Computed values

With r2SCAN+rVV10 with HSE06 band edges, we obtain for Ba incorporated on the W sublattice (Ba_W) in 2H-WS₂ (remark: a further charge may be stable) a lowest stable charge of -2 e. With r2SCAN with HSE06 band edges, we obtain for the As interstitial (Asᵢ) in GaInZnO₄ in R3m (remark: a lower state may be missing) a lowest stable charge of 0.00 e. With DD-RSH-CAM, we obtain for B incorporated on the Sc sublattice (B_Sc) in C-type Sc₂O₃ (Wyckoff position 24d, coordinated by 6 O at an average distance of 2.12 Å) a lowest stable charge of -2 e. Calculations on interstitial Ru in B-Ta2O5 in C2/c with DD-RSH-CAM (remark: a lower state may be missing; a further charge may be stable; this method missed its lab check) yield a lowest stable charge of 0.00 e. Calculations on Ge incorporated on the Ca sublattice (Ge_Ca) in alpha-CaF₂ with r2SCAN with HSE06 band edges (remark: a charge may not be stable; a further charge may be stable) yield a lowest stable charge of -4 e. Calculations on the Ta interstitial (Taᵢ) in ordered Ge₀.₂₅Si₀.₇₅ in P4̄m2 (ordered alloy) with DD-RSH-CAM (remark: a lower state may be missing; this method missed its lab check) yield a lowest stable charge of 0.00 e. Calculations on Cu incorporated on the Hf sublattice (Cu_Hf) in o-HfO₂ in Pca2₁ with DD-RSH-CAM (remark: a further charge may be stable; this method missed its lab check) yield a lowest stable charge of -3 e. With DD-RSH-CAM, we obtain for Si incorporated on the S sublattice (Si_S) in wurtzite CdS in P6₃mc (remark: a further charge may be stable; a charge may not be stable) a lowest stable charge of -2 e. With HSE, we obtain for H incorporated on the O sublattice (H_O) in ordered Hf₀.₅Zr₀.₅O₂ in P1̄ (ordered alloy, Wyckoff position 2i with 1 Hf, 2 Zr and 1 O neighbors at an average distance of 2.20 Å) (remark: the carriers may be the host's own; a charge may not be stable; a further charge may be stable; this method missed its lab check) a lowest stable charge of -1 e. With DD-RSH-CAM, we obtain for Ni incorporated on the C sublattice (Ni_C) in 4H-SiC (2a site, CN = 4 (Si), d_avg = 1.89 Å) (remark: a charge may not be stable; this method missed its lab check) a lowest stable charge of -2 e. Calculations on Ga incorporated on the Sn sublattice (Ga_Sn) in cassiterite (SnO₂) with HSE (remark: not checked against measurements) yield a lowest stable charge of -1 e. With DD-RSH-CAM, we obtain for Gd incorporated on the Si sublattice (Gd_Si) in zircon-type ZrSiO₄ (remark: this method missed its lab check) a lowest stable charge of -1 e. With r2SCAN with HSE06 band edges, we obtain for Fe incorporated on the Ge sublattice (Fe_Ge) in zinc-blende Ge₀.₅Si₀.₅ (remark: a further charge may be stable; a charge may not be stable; this method missed its lab check) a lowest stable charge of -2 e. Calculations on Bi incorporated on the Si sublattice (Bi_Si) in alpha-Si₃N₄ (Wyckoff position 6c, coordinated by 4 N at an average distance of 1.74 Å) with HSE (remark: a charge may not be stable; a further charge may be stable; the carriers may be the host's own; this method missed its lab check) yield a lowest stable charge of -5 e. With DD-RSH-CAM, we obtain for the Mo interstitial (Moᵢ) in GaN (remark: a lower state may be missing; a further charge may be stable; this method missed its lab check) a lowest stable charge of 0.00 e. Calculations on Ni incorporated on the Zn sublattice (Ni_Zn) in ZnTe with r2SCAN+rVV10 with HSE06 band edges (remark: a charge may not be stable; this method missed its lab check) yield a lowest stable charge of -2 e. With DD-RSH-CAM, we obtain for B incorporated on the Al sublattice (B_Al) in ordered In₀.₁₂₅Al₀.₈₇₅N in Cm (chemically ordered alloy, 4b site, 4 N neighbors, mean bond length 1.89 Å) a lowest stable charge of 0.00 e. With DD-RSH-CAM, we obtain for interstitial Cr in trigonal Te in P3121 (remark: a lower state may be missing; a further charge may be stable; this method missed its lab check) a lowest stable charge of 0.00 e. With HSE, we obtain for In incorporated on the Al sublattice (In_Al) in Al₇BN₈ in Cm (chemically ordered alloy, 4b site, 4 N neighbors, mean bond length 1.90 Å) (remark: a charge may not be stable; the carriers may be the host's own) a lowest stable charge of -2 e. With HSE, we obtain for interstitial N in CuAu-ordered GaAlAs2 in P-4m2 (an ordered alloy) (remark: a lower state may be missing; this method missed its lab check) a lowest stable charge of -1 e. With r2SCAN with HSE06 band edges, we obtain for the Mg interstitial (Mgᵢ) in wurtzite BeO (remark: the carriers may be the host's own; a lower state may be missing; the guest may have taken a host atom's site; a further charge may be stable) a lowest stable charge of 0.00 e. Calculations on Co incorporated on the Ti sublattice (Co_Ti) in cubic TiSrO₃ with r2SCAN with HSE06 band edges (remark: a charge may not be stable; this method missed its lab check) yield a lowest stable charge of -3 e. With DD-RSH-CAM, we obtain for Au incorporated on the Si sublattice (Au_Si) in sinoite (Si₂ON₂) (remark: a further charge may be stable) a lowest stable charge of -5 e. With HSE, we obtain for H on O's site in Pb2ZrTiO6 in R3m (on the 9b site with 1 Ti + 1 Zr neighbours at a mean 2.05 Å) (remark: the carriers may be the host's own; a charge may not be stable; this method missed its lab check) a lowest stable charge of -1 e.